DFT results

compound, symmetry, system, functional, remark, result
MgPt5P, P4/mmm, (001) surface, r2SCAN, -, r²SCAN adsorption energy of O 0.126 eV; *OOH adsorption energy ΔE from r2SCAN 3.10 eV; r²SCAN adsorption energy difference ΔE_O − ΔE_OOH -2.98 eV
Zr5Pb3, No. 193, -, r2SCAN, -, total magnetic moment per atom 0.00 μ_B/atom
ordered Cs0.75K0.25, No. 194, (20-21) surface plane, r2SCAN+rVV10, -, electron work function 2.12 eV
Ag2Ga2SeS3, C2, -, r2SCAN+rVV10, -, theoretical bandgap energy 1.39 eV
CoIn3, No. 136, (1 1 1) surface plane, r2SCAN, -, r²SCAN adsorption energy of F -0.784 eV
Ir4Si5, No. 116, -, r2SCAN+rVV10, -, total magnetic moment per atom 0.00 μ_B/atom
Ba5Sb2O2, No. 12, -, HSE06, -, theoretical bandgap energy 0.41 eV
ScSb3Te6, No. 166, silicon-on-tellurium substitution, "r2SCAN+rVV10, against HSE06's band edges", -, "trap depth of the deepest defect level, relative to the nearest band edge 0.13 eV"
Sr6Ru3O14, No. 143, -, HSE06, -, theoretical bandgap energy 1.14 eV
Ac4AsTe3, No. 65, (2 0 1) surface plane, r2SCAN, -, surface energy σ 0.50 J/m^2
Sm2OSe2, No. 14, -, HSE06, 4f levels left out, theoretical bandgap energy 2.94 eV
U2Co3Al9, No. 63, -, r2SCAN, -, maximum local moment m_max 2.16 μB; μ0M 0.00 T; abs((N_↑ − N_↓)/(N_↑ + N_↓)) at EF 0.00 %; energy gain of the FM state over the most stable alternative spin configuration -24 meV per magnetic atom
BaP2, P21/c, -, HSE06, -, theoretical bandgap energy 1.15 eV
magnesium metaborate, No. 15, "(1 0 0) surface plane, sites: 1", the study of adsorption in the RPA (on RPBE's orbitals and r2SCAN's structures), -, H2O adsorption energy (RPA) -0.23 eV
AlMoO3, P21/m, -, r2SCAN+U, -, crystal density 4.76 g/cc; energy relative to competing phases 89 meV/atom
ordered W0.5Mo0.5, No. 227, dilute Ge solute, r2SCAN, -, solution energy of Ge 0.57 eV; enthalpy of solution of Ge at saturation 1.18 eV; ΔV_rel(Ge) -1.7 Å^3